First-principles data

When the reaction iPrOH → OiPr* + H* (by O-H scission; iPrOH = isopropanol) on amorphous Al2O3 with 7.2 OH per nm² (1.11 nm² cell) is calculated with r2SCAN+rVV10 (remark: one patch of a glass that a learned potential made; the product is barely a minimum; the slab has a lower form), the H-O distance of the bond formed in the reaction, in the product geometry is 1.04 Å and the O-Al distance of the bond formed in the reaction, in the product geometry is 1.79 Å.
We ran harmonic transition-state theory on rev-vdW-DF2 on NH2* → NH* + H* on Ir(111) at a NH precoverage of 5.8 nm⁻² (1.03 nm² cell) (remark: this method missed its lab check on clean surfaces' barriers) and found that its decadic logarithm of the forward rate coefficient in s⁻¹ at 200 °C is 2.1, its decadic logarithm of the forward rate coefficient in s⁻¹ at 300 °C is 4.1, its decadic logarithm of the forward rate coefficient in s⁻¹ at 400 °C is 5.5 and its log10 of the reverse rate constant in s⁻¹ at 300 °C, per site at unit coverages is 2.9.
When the intermediate in the aqueous cleavage of the Si-O bond of SiF-O at a corner of the cage Si4O6, whose other corners bear H (a cluster model of SiO2) by OH⁻ (3 further explicit waters, etchant at 1 mol/L, associative path; at this point: adduct) is calculated with ωB97M-V/SMD//B3LYP-D4, the bond order (Wiberg) of the Si–O linkage to the departing fragment is 0.61, the intrinsic atomic orbital partial charge on the central silicon atom is 1.90 e and the leaving O atom charge (IAO) is -1.01 e.
When an O atom (neighbours Ga at 1.86 Å (which has 5 O), Zn at 1.93 Å (4 O), Zn at 1.98 Å (5 O)) in amorphous InGaZnO4 (defect-free, quenched sample 6, 1 eV broadening, energy scale calibrated to ZnO's measured peak) is calculated with LAK with a full core hole on r2SCAN geometries (remark: such values missed their lab check; a learned potential made the glass), the X-ray absorption onset E_onset at the O K edge (0.25 Mb criterion) is 531.80 eV, the intensity-weighted mean energy of the O K-edge absorption (528–548 eV) is 538.54 eV, the photon energy of the 1st of 4 absorption maxima at the oxygen K edge is 534.1 eV, the hν at the 2nd of 4 O K-edge absorption maxima is 536.1 eV, the photon energy at the 3rd of 4 O K-edge absorption maxima is 540.2 eV and the 4th peak energy in O K-XANES (of 4 peaks) is 545.8 eV.
When the reaction of Rh(CH2CHCH2)3 with SiH2Cl2 to form Rh(CH2CHCH2)2(SiHCl2) and CH3CHCH2 in the gas phase is calculated with ωB97X-D3(BJ), the length of the newly formed Rh–Si bond in the first product is 2.25 Å, the Rh–Si Mayer bond order in the first product (new bond) is 0.93, the Hirshfeld partial charge on the Rh atom of the first product is 0.23 e, the length of the newly formed H–C bond in the second product is 1.10 Å and the Mayer bond order between the newly bonded H and C atoms in the second product is 0.96.
When an isolated system of one neutral zinc atom and one neutral tellurium atom (lowest electronic state found) is calculated with scalar-relativistic r2SCAN, the highest occupied orbital eigenvalue εH at 0.7 Å is -2.00 eV, the highest occupied orbital eigenvalue εH at 0.8 Å is -3.68 eV, the highest occupied orbital eigenvalue εH at 0.9 Å is -6.39 eV, the highest occupied orbital eigenvalue εH at 1 Å is -6.80 eV, the highest occupied orbital eigenvalue εH at 1.1 Å is -7.08 eV and the highest occupied orbital eigenvalue εH at 1.2 Å is -7.22 eV.
We ran DFT (PBEsol) on antipolar orthorhombic (Pbca) ZrO2 with Y on 12.5% of the cation sites and compensating vacancies on 3.12% of the O sites, with the dopants clustered on neighbouring sites (stress-free, Zr28Y4O62 cell) (remark: not checked against measurements; the polar phase is strongly distorted) and found that its energy relative to the polar o-phase (Pca2_1) is -3.2 meV per formula unit.
We ran HSE06 on r2SCAN geometries on an O atom (neighbours Ga at 1.85 Å (which has 3 O), Ga at 1.85 Å (4 O), Zn at 2.05 Å (4 O); 2.96 Å from the defect) at an O vacancy (charge +1; the missing O was bonded to 2 Ga and 2 Zn; nearest metals Ga at 1.8 Å, Zn at 1.9 Å, Ga at 2.4 Å, Zn at 2.4 Å and Ga at 3.5 Å) in amorphous InGaZnO_x (In/Ga/Zn molar ratio 1/3/6) (remark: a learned potential made the glass; this form is never the stable one in HSE06) and found that its site-projected s spin magnetisation (PAW sphere) is 0.006 electrons and its atomic p spin population (PAW sphere) is 0.056 electrons.
We ran ωB97M-V//ωB97X-D3(BJ) on gaseous InMe2(AsH3) (name: (arsine)dimethylindium) and found that its cation energy change on optimisation from the neutral molecule's geometry is -0.97 eV and its negative-ion energy change on relaxing from the neutral's geometry is -0.54 eV.
When S substituting for W at the (211) twin boundary in C11b WSi2 (most stable site, one solute atom per 0.85 nm²) is calculated with r2SCAN meta-GGA, the minimum S-Si distance from the solute is 2.21 Å, the minimum S-W distance from the solute is 2.49 Å, the Bader charge of the S solute is -1.31 e and the Voronoi cell volume of the S solute is 15.7 Å³.
When the reaction MoF6 → MoF5* + F* (with one of the surface's O pulled off it and onto the Mo in the product's settled form) on fluorine-functionalized amorphous HfO2 at a coverage of 6.7 F/nm² (1.19 nm² cell, gas at 10 Pa) is calculated with transition-state theory on r2SCAN+rVV10 (remark: this method missed its lab check on sticking probabilities; includes a rearrangement of the surface; one patch of a glass that a learned potential made; the slab has a lower form), the Arrhenius activation energy of the reaction from the adsorbed state at 250 °C is 0.12 eV, the log₁₀ of the Arrhenius prefactor for the surface reaction starting from the adsorbed state, in s⁻¹, at 250 °C is 13.2, the log k (base 10, k in s⁻¹) for the surface reaction from the adsorbed state at 250 °C is 12.0 and the log10 of the forward rate per site in s⁻¹ at 250 °C, ignoring the reverse reaction is 4.2.
We ran transition-state theory on r2SCAN+rVV10 (no better than guessing on published processes) on the initial uptake of bis(ethylcyclopentadienyl)ruthenium after the inhibitor chlorotrimethylsilane (100 Pa; a layer with a one-molecule gap in each cell wherever it stays) on Ru(0001) (bare) versus SiOCH, represented by methylated amorphous SiO2 with 2.8 Si–CH3 and 1.4 OH per nm² (precursor at 10 Pa) (remark: this method missed its lab check on sticking probabilities; first steps on ideal surfaces, not a film's selectivity; one patch of a glass that a learned potential made; the limits are for a further step that takes 1 s or no time; the slab may have a lower form; this approach missed its lab check on selectivity; uptake on Ru(0001) may be too high; uptake on SiOCH may be too high) and found that its lower bound on log10 of the ratio of uptake rates, Ru(0001) to SiOCH, at 150 °C is 18.8 and its upper bound for the uptake rate on Ru(0001) relative to that on SiOCH, as log10, at 150 °C is 22.8.